Simulation summary

Task: estimate the DFT (PBEsol) result for cubic ZrMnCoPb (No. 216) (remark: not the ground state; doubtful: the cells may be in different spin or electronic states, so their differences needn't come from the stated change).
Answer: formation enthalpy 0.1 eV atom⁻¹

Task: estimate the SevenNet-l3i5 (machine-learned potential) result for ScTiAu2 (Pmm2) (1 + 1 superlattice).
Answer: atomic volume 19 Å³ per atom